Relaxed structures from a DFT study of Si on As's site at the Al core of the 90° Shockley partial in AlAs (F-43m)

They can include metastable forms and reference structures, such as a clean host or a free molecule. Learned potentials proposed many of the starting structures, and made any amorphous part.

The defect in the dipole's cell (Al288As287Si, charge +1), relaxed in r2SCAN:
576
Lattice="19.6482 -19.728 0.0167 22.0094 19.728 -0.0284 0 0 16.0645" pbc="T T T"
As 20.453 -16.854 0.017
Al 22.75 -16.017 0.022
As 15.685 -13.566 0.014
As 22.639 -13.558 0.012
Al 18.011 -12.739 0.014
As 10.992 -10.276 0.025
As 17.981 -10.275 0.007
Al 20.303 -9.453 0.005
Al 29.542 -6.208 0.018
Al 8.662 -6.082 0.02
As 36.289 -3.797 -0.007
As 29.609 -3.741 0.013
As 8.637 -3.599 0.023
Al 3.85 -2.86 0.019
Al 1.138 0.421 0.024
As 35.479 2.828 0.011
As 7.646 2.926 -0.004
Al 37.808 3.702 -0.01
As 16.699 6.138 -0.005
As 30.648 6.114 0.039
As 23.627 6.176 -0.005
Al 19.009 6.969 -0.007
Al 25.961 6.997 0.003
Al 32.989 6.964 0.006
As 12.161 9.438 -0.012
As 19.054 9.428 0.002
As 26.011 9.466 0.001
Al 14.464 10.224 0.024
Al 21.359 10.272 -0.005
Al 28.342 10.299 0.014
As 21.334 12.736 -0.007
As 28.342 12.777 -0.001
Al 16.73 13.483 -0.004
Al 23.645 13.567 -0.009
As 23.543 16.029 -0.018
Al 18.898 16.827 -0.02
As 3.49 -0.412 0.091
Al 8.225 0.519 0.072
Al 30.63 3.632 0.099
As 14.438 12.669 0.072
Al 31.927 -3.017 0.229
As 32.483 -0.61 0.745
As 34.787 -0.618 1.752
As 12.277 -3.651 1.916
As 28.847 -0.47 1.937
As 14.974 -0.388 1.905
Al 24.349 0.431 1.925
Al 10.989 0.648 1.85
As 16.989 -16.848 2.017
Al 19.303 -16.017 2.023
As 19.18 -13.561 2.019
As 26.067 -13.504 1.999
Al 14.482 -12.773 2.023
Al 21.489 -12.735 2.019
As 14.48 -10.293 2.018
As 21.455 -10.277 2.011
As 28.337 -10.251 1.999
Al 16.816 -9.458 2.017
Al 30.655 -9.511 2.007
Al 9.828 -9.413 2.036
Al 23.759 -9.443 2.011
As 30.648 -7.079 2.012
As 16.86 -6.987 2.015
As 23.791 -6.986 2.004
As 9.847 -6.921 2.03
Al 19.197 -6.166 2.007
Al 26.098 -6.176 2.002
Al 12.205 -6.119 1.977
As 19.327 -3.703 2.005
As 26.197 -3.714 1.994
As 5.083 -3.648 2.031
Al 35.159 -3.05 2.017
Al 21.664 -2.864 1.993
Al 28.504 -2.929 2.012
Al 7.421 -2.777 2.05
Al 14.666 -2.845 1.975
As 21.992 -0.411 1.971
Al 4.726 0.442 2.048
Al 17.352 0.409 1.952
Al 39.341 0.429 1.973
As 4.247 2.876 2.009
As 17.699 2.855 1.983
As 24.676 2.879 1.983
As 10.892 3.048 2.001
Al 34.201 3.581 2.022
Al 20.023 3.695 1.986
Al 27.047 3.682 1.997
Al 6.495 3.784 1.991
Al 13.219 3.775 1.997
As 34.15 6.076 2.005
As 13.275 6.211 2
As 20.154 6.154 1.999
As 27.133 6.151 2.006
Al 8.707 7.044 1.968
Al 15.588 6.975 2.008
Al 22.47 6.997 2
Al 29.481 6.958 2.049
As 15.609 9.42 2.026
As 29.514 9.445 2.023
As 22.522 9.461 2.004
Al 17.906 10.245 2.01
Al 24.843 10.295 2.006
As 17.875 12.701 2.013
As 24.832 12.764 2.001
Al 20.167 13.544 2
Al 27.158 13.607 2.006
As 20.056 16.004 1.987
Al 22.346 16.848 1.985
As 22.016 19.303 1.989
Al 32.94 -6.304 2.121
As 7.17 -0.307 2.157
As 31.763 2.782 2.154
As 32.898 -3.868 2.266
Al 31.079 0.413 2.475
As 11.756 -0.442 3.868
As 38.134 -0.427 3.923
Al 27.693 0.419 3.891
Al 35.752 0.414 3.889
As 20.456 -16.855 4.028
Al 22.753 -16.022 4.038
As 15.683 -13.575 4.026
As 22.634 -13.567 4.027
Al 18.01 -12.746 4.025
Al 24.925 -12.729 4.026
As 10.993 -10.286 4.037
As 17.984 -10.284 4.019
As 24.885 -10.28 4.018
Al 20.305 -9.458 4.018
Al 27.185 -9.477 4.011
Al 13.324 -9.429 4.024
As 20.347 -6.997 4.01
As 27.186 -7.04 4.012
As 13.351 -6.944 4.012
Al 29.503 -6.332 4.02
Al 22.66 -6.161 4.009
Al 15.701 -6.131 4.015
Al 8.687 -6.036 4.043
As 29.495 -3.913 4.004
As 36.296 -3.774 4.046
As 15.798 -3.654 4.015
As 22.785 -3.701 3.999
Al 3.823 -2.868 4.026
Al 18.174 -2.861 4.005
Al 25.101 -2.873 3.997
Al 11.172 -2.845 3.96
As 3.502 -0.412 4.007
As 18.458 -0.406 3.996
As 25.388 -0.417 3.964
Al 1.163 0.422 3.995
Al 14.054 0.415 4.02
Al 20.838 0.421 3.981
As 28.203 2.841 4.027
As 14.305 2.872 3.985
As 21.169 2.87 3.989
As 35.458 2.854 4.01
As 7.54 3.033 4.035
Al 16.609 3.692 4.004
Al 23.509 3.707 3.989
Al 37.804 3.693 3.99
Al 9.809 3.868 4.048
As 16.711 6.147 4.015
As 23.632 6.171 4.002
As 9.839 6.292 3.987
Al 12.152 7.026 4.011
Al 19.017 6.972 4.01
Al 25.966 6.997 4.01
Al 32.99 6.952 4.021
As 19.055 9.429 4.014
As 12.153 9.46 4.013
As 26.019 9.47 4.011
Al 14.469 10.21 4.043
Al 21.358 10.27 4.012
Al 28.351 10.311 4.023
As 21.328 12.731 4.008
As 28.362 12.798 4.013
Al 16.731 13.497 4.029
Al 23.637 13.561 4.005
As 23.525 16.021 3.994
Al 18.895 16.847 3.986
As 8.706 -3.519 4.056
Al 30.617 3.625 4.149
As 30.644 6.106 4.081
As 14.455 12.645 4.087
Al 31.706 -3.041 4.268
Al 8.037 0.643 4.327
As 31.187 -0.622 4.802
Al 10.321 0.635 5.507
As 28.871 -0.614 5.773
As 34.818 -0.482 5.929
Al 39.326 0.416 5.939
As 16.968 -16.86 6.027
Al 19.288 -16.031 6.035
As 19.171 -13.572 6.035
Al 14.519 -12.738 6.037
Al 21.481 -12.745 6.036
As 14.5 -10.27 6.026
As 21.446 -10.286 6.029
As 28.333 -10.245 6.026
Al 23.749 -9.452 6.024
Al 30.649 -9.494 6.041
Al 9.83 -9.42 6.046
Al 16.831 -9.447 6.024
As 30.646 -7.056 6.049
As 16.873 -6.982 6.01
As 23.776 -6.998 6.02
As 9.845 -6.927 6.047
Al 19.206 -6.162 6.014
Al 26.083 -6.202 6.021
Al 12.195 -6.091 6.033
As 26.157 -3.751 6.015
As 5.015 -3.708 6.034
As 19.336 -3.701 6
As 12.253 -3.601 6.043
Al 28.468 -3.034 6
Al 21.671 -2.862 6.005
Al 35.137 -2.947 6.037
Al 7.324 -2.823 6.05
Al 14.662 -2.811 6.049
As 21.988 -0.41 5.982
Al 17.352 0.414 6.045
Al 24.32 0.443 5.98
As 4.207 2.873 6.044
As 17.731 2.86 6.008
As 24.657 2.889 6.005
As 10.97 2.966 5.975
Al 20.046 3.694 6.004
Al 27.016 3.704 6.01
Al 13.257 3.751 6.003
As 13.286 6.196 6.003
As 20.164 6.155 6.015
As 27.122 6.166 6.024
As 34.199 6.154 6.028
Al 8.697 7.045 6.008
Al 15.593 6.98 6.028
Al 22.477 6.989 6.013
As 15.612 9.425 6.049
As 22.518 9.45 6.018
As 29.509 9.456 6.037
Al 17.913 10.241 6.024
Al 24.836 10.274 6.019
As 17.887 12.691 6.026
As 24.806 12.736 6.014
Al 20.171 13.554 6.014
Al 27.126 13.563 6.016
As 20.056 16.017 5.997
Al 22.348 16.856 6.001
As 22.039 19.316 5.976
As 26.055 -13.51 6.053
Al 32.95 -6.296 6.107
As 6.751 -0.421 6.133
As 14.968 -0.357 6.147
Al 4.481 0.413 6.083
Al 34.279 3.691 6.053
Al 6.466 3.771 6.066
Al 29.468 6.978 6.065
As 32.917 -3.856 6.194
As 31.943 2.832 6.174
Al 32.601 0.454 6.488
As 10.194 -0.424 7.742
As 25.534 -0.408 7.935
Al 27.924 0.425 7.906
Al 35.98 0.394 7.89
As 15.687 -13.571 8.047
As 22.63 -13.56 8.048
Al 18.013 -12.742 8.046
Al 24.913 -12.69 8.045
As 17.984 -10.278 8.036
As 24.895 -10.241 8.036
Al 20.305 -9.452 8.036
Al 13.329 -9.446 8.036
Al 27.2 -9.43 8.03
As 13.375 -6.972 8.014
As 20.344 -6.988 8.027
As 27.228 -6.98 8.032
Al 15.723 -6.161 8.022
Al 22.66 -6.154 8.027
As 36.292 -3.795 8.025
As 15.855 -3.703 8.009
As 22.79 -3.689 8.017
As 29.61 -3.739 8.046
Al 18.212 -2.875 8.016
Al 25.111 -2.856 8.015
Al 10.842 -2.807 7.954
As 18.57 -0.43 7.992
As 38.291 -0.435 7.983
Al 20.886 0.424 7.992
As 35.481 2.826 8.044
As 7.623 2.879 8.029
As 21.184 2.876 8.015
As 28.23 2.863 7.999
As 14.402 3.018 8.015
Al 23.513 3.716 8.017
Al 37.81 3.697 8.023
Al 9.867 3.792 7.983
Al 16.685 3.762 8.021
As 9.846 6.232 7.994
As 16.752 6.202 8.033
As 23.629 6.173 8.026
Al 12.154 6.998 8.012
Al 19.049 7.006 8.027
Al 25.96 6.988 8.035
Al 32.988 6.962 8.039
As 12.156 9.435 8.02
As 19.07 9.456 8.035
As 26 9.451 8.033
Al 21.371 10.284 8.027
Al 28.328 10.272 8.047
As 21.332 12.743 8.025
As 28.304 12.738 8.032
Al 16.731 13.485 8.028
Al 23.64 13.566 8.024
As 23.525 16.024 8.015
Al 18.902 16.828 8.012
As 20.433 -16.859 8.052
Al 22.726 -16.022 8.061
As 10.992 -10.278 8.058
Al 29.542 -6.207 8.05
Al 8.616 -6.14 8.056
As 8.524 -3.682 8.062
Al 3.825 -2.868 8.054
As 3.455 -0.42 8.129
Al 1.118 0.414 8.061
Al 7.914 0.402 8.111
Al 30.629 3.631 8.13
As 30.647 6.113 8.071
Al 14.46 10.224 8.057
As 14.438 12.67 8.104
Al 13.957 0.621 8.248
Al 31.929 -3.017 8.261
As 32.485 -0.609 8.778
Al 11.646 0.623 9.392
As 34.789 -0.618 9.784
As 12.269 -3.591 9.896
As 26.062 -13.521 10.032
As 14.483 -10.298 10.045
As 21.453 -10.276 10.044
As 28.333 -10.252 10.028
Al 16.819 -9.462 10.045
Al 30.651 -9.51 10.038
Al 23.756 -9.439 10.045
As 30.647 -7.078 10.044
As 16.866 -6.993 10.039
As 23.788 -6.981 10.036
Al 19.2 -6.166 10.037
Al 26.096 -6.17 10.036
Al 12.2 -6.079 9.988
As 19.336 -3.702 10.032
As 26.193 -3.709 10.026
Al 21.671 -2.858 10.024
Al 28.502 -2.927 10.043
Al 14.707 -2.831 9.997
As 28.84 -0.467 9.967
As 15.272 -0.433 10.032
As 22.008 -0.406 10.002
Al 17.541 0.408 10.032
Al 24.359 0.434 9.957
Al 39.349 0.428 10.016
As 4.226 2.866 10.044
As 10.965 2.946 9.966
As 17.76 2.868 10.027
As 24.679 2.882 10.019
Al 20.062 3.707 10.03
Al 27.049 3.683 10.032
Al 6.482 3.758 10.008
Al 13.229 3.808 9.997
As 34.15 6.074 10.038
As 13.294 6.241 10.032
As 20.175 6.165 10.034
As 27.134 6.151 10.04
Al 8.7 7.04 9.991
Al 15.604 6.995 10.039
Al 22.484 7.002 10.036
As 22.524 9.463 10.038
Al 17.914 10.257 10.044
Al 24.842 10.29 10.041
As 17.878 12.71 10.048
As 24.819 12.754 10.036
Al 20.17 13.549 10.036
Al 27.141 13.589 10.042
As 20.056 16.009 10.024
Al 22.346 16.85 10.026
As 22.028 19.306 10.047
As 16.988 -16.851 10.055
Al 19.3 -16.019 10.063
As 19.178 -13.562 10.055
Al 14.483 -12.777 10.054
Al 21.487 -12.736 10.056
Al 9.832 -9.412 10.07
As 9.85 -6.919 10.058
As 5.046 -3.674 10.067
Al 35.16 -3.049 10.051
Al 7.37 -2.802 10.105
Al 4.66 0.423 10.116
Al 34.2 3.579 10.055
Al 29.482 6.958 10.084
As 15.616 9.437 10.06
As 29.516 9.444 10.056
Al 32.94 -6.304 10.154
As 31.761 2.783 10.186
As 32.899 -3.868 10.298
As 7.037 -0.352 10.257
Al 31.075 0.413 10.504
As 11.794 -0.393 11.681
Al 27.692 0.42 11.926
Al 35.751 0.414 11.922
As 24.885 -10.281 12.049
Al 27.185 -9.478 12.041
Al 13.324 -9.426 12.043
As 20.345 -6.995 12.044
As 27.185 -7.04 12.044
As 13.354 -6.941 12.015
Al 22.658 -6.157 12.042
Al 15.709 -6.147 12.042
As 29.493 -3.912 12.035
As 15.822 -3.682 12.033
As 22.784 -3.697 12.034
Al 18.194 -2.865 12.036
Al 25.101 -2.87 12.032
Al 11.217 -2.773 11.965
As 25.386 -0.414 12.003
As 38.133 -0.426 11.96
Al 14.086 0.383 11.987
Al 20.905 0.422 12.044
As 14.311 2.861 11.985
As 21.187 2.876 12.041
As 35.457 2.855 12.044
As 7.566 3.005 12.036
Al 16.607 3.688 12.019
Al 23.52 3.713 12.033
Al 37.803 3.693 12.026
Al 9.841 3.831 11.964
As 16.718 6.147 12.042
As 23.639 6.176 12.041
As 9.848 6.267 11.987
Al 12.15 7.035 12.027
Al 19.022 6.974 12.039
Al 25.971 7.002 12.046
As 19.058 9.431 12.047
As 12.151 9.468 12.044
As 26.024 9.475 12.046
Al 21.361 10.272 12.045
As 21.331 12.733 12.043
As 28.372 12.806 12.044
Al 23.639 13.563 12.042
As 23.528 16.023 12.035
Al 18.896 16.848 12.022
As 20.46 -16.856 12.07
Al 22.758 -16.025 12.076
As 15.682 -13.575 12.059
As 22.636 -13.569 12.063
Al 18.009 -12.745 12.059
Al 24.928 -12.732 12.052
As 10.994 -10.285 12.071
As 17.983 -10.283 12.053
Al 20.303 -9.456 12.051
Al 29.502 -6.332 12.052
Al 8.698 -6.02 12.069
As 36.296 -3.772 12.081
As 8.737 -3.503 12.074
Al 3.828 -2.869 12.073
As 3.52 -0.411 12.116
As 18.564 -0.419 12.083
Al 1.176 0.422 12.065
As 28.203 2.843 12.063
As 30.644 6.108 12.116
Al 32.99 6.953 12.053
Al 14.469 10.213 12.075
Al 28.356 10.318 12.056
As 14.455 12.648 12.121
Al 16.731 13.499 12.064
Al 30.617 3.626 12.183
Al 31.705 -3.041 12.3
Al 8.097 0.616 12.327
As 31.185 -0.622 12.833
Al 10.439 0.658 13.412
As 28.87 -0.615 13.806
As 16.871 -6.985 14.048
Al 12.209 -6.104 14.042
As 26.156 -3.753 14.048
As 19.337 -3.706 14.042
As 12.282 -3.631 14.033
Al 28.467 -3.035 14.033
Al 21.673 -2.865 14.045
As 34.813 -0.483 13.96
Al 24.333 0.444 14.033
Al 39.322 0.419 13.978
As 17.7 2.857 14.043
As 24.663 2.891 14.048
As 10.949 3.013 13.953
Al 20.028 3.693 14.043
Al 27.02 3.707 14.049
Al 13.232 3.764 13.973
As 13.287 6.205 14.021
As 20.156 6.153 14.05
Al 8.714 7.034 14.012
Al 15.592 6.979 14.049
Al 22.473 6.991 14.048
As 24.824 12.749 14.048
Al 20.171 13.553 14.049
Al 27.148 13.585 14.049
As 20.058 16.016 14.033
Al 22.35 16.856 14.039
As 22.032 19.315 14.024
As 16.97 -16.857 14.063
Al 19.292 -16.028 14.072
As 19.171 -13.569 14.07
As 26.07 -13.509 14.076
Al 14.517 -12.734 14.067
Al 21.482 -12.743 14.068
As 14.496 -10.265 14.053
As 21.446 -10.284 14.061
As 28.339 -10.254 14.05
Al 23.75 -9.452 14.054
Al 30.651 -9.492 14.073
Al 9.832 -9.412 14.079
Al 16.829 -9.448 14.059
As 30.646 -7.055 14.082
As 23.775 -6.998 14.052
As 9.855 -6.918 14.073
Al 32.949 -6.295 14.14
Al 19.204 -6.166 14.051
Al 26.083 -6.204 14.053
As 5.061 -3.681 14.069
Al 14.672 -2.857 14.052
Al 35.135 -2.946 14.07
Al 7.39 -2.81 14.083
As 14.982 -0.404 14.111
As 22.009 -0.415 14.055
Al 17.367 0.411 14.072
As 4.245 2.876 14.076
Al 34.277 3.692 14.086
Al 6.503 3.775 14.061
As 27.125 6.17 14.06
As 34.198 6.155 14.06
Al 29.47 6.984 14.1
As 15.613 9.423 14.08
As 22.521 9.454 14.052
As 29.512 9.463 14.071
Al 17.913 10.238 14.056
Al 24.842 10.284 14.053
As 17.888 12.689 14.06
As 32.915 -3.855 14.227
As 6.927 -0.389 14.25
Al 4.597 0.425 14.159
As 31.942 2.832 14.206
Al 32.597 0.454 14.519
Si 10.973 -0.312 15.714
Al 27.931 0.424 15.943
Al 35.972 0.395 15.921
As 13.373 -6.975 16.045
Al 11.015 -2.764 16.007
As 18.521 -0.434 16.049
As 25.544 -0.412 15.979
As 38.278 -0.437 16.013
Al 20.856 0.421 16.041
Al 13.674 0.499 16.011
As 14.237 2.905 16.026
As 21.167 2.872 16.05
As 28.234 2.862 16.034
Al 16.574 3.681 16.046
Al 9.875 3.835 15.978
As 9.858 6.261 16.024
Al 12.168 7.003 16.036
Al 24.922 -12.689 16.068
As 24.899 -10.241 16.064
Al 13.33 -9.446 16.067
Al 27.207 -9.439 16.057
As 20.343 -6.99 16.064
As 27.231 -6.987 16.062
Al 15.719 -6.162 16.06
Al 22.66 -6.159 16.062
As 15.841 -3.701 16.051
As 22.791 -3.695 16.055
Al 18.199 -2.884 16.051
Al 25.112 -2.859 16.05
Al 23.504 3.717 16.051
